Computed values

Calculations on Zr4C2BiS (P-6m2) with r2SCAN meta-GGA yield a 450 nm reflectance of 45 %, a 550 nm reflectance of 54 %, a 633 nm reflectance of 56 % and a 650 nm reflectance of 56 %.